First-principles data

We ran r²SCAN+rVV10 on a 3-atom Co cluster on bare bixbyite In2O3(111) (lowest form found, including any reaction with the surface) (remark: this method missed its lab check; it reacts with the surface, and a lower structure may well be missing; its magnetic state differs between methods; the reference is hcp Co, though this method puts fcc lower) and found that its energy per atom relative to the bulk metal is 1.27 eV.